First-principles data

| formula | symmetry | case | functional | remark | vacuum work function [eV] |
|---|---|---|---|---|---|
| C2CuF6O6S2 | No. 2 | nanosheet, 1 layer | DFT (LDA) | doubtful | 6.66 |